First-principles data

According to transition-state theory on r2SCAN+rVV10 (no better than guessing on published processes), the initial uptake of bis(ethylcyclopentadienyl)ruthenium with no inhibitor on bare Ru(0001) versus hydroxylated monoclinic ZrO2(-111), with 4.5 bridging OH per nm² (precursor at 10 Pa) (remark: this method missed its lab check on sticking probabilities; first steps on ideal surfaces, not a film's selectivity; this approach missed its lab check on selectivity; uptake on Ru(0001) may be too high; uptake on ZrO2 may be too high) has a log10 of the uptake rate ratio of Ru(0001) to ZrO2 at 150 °C of 15.7, a log10 of the uptake rate ratio of Ru(0001) to ZrO2 at 250 °C of 13.8 and a log10 of the uptake rate ratio of Ru(0001) to ZrO2 at 350 °C of 12.5.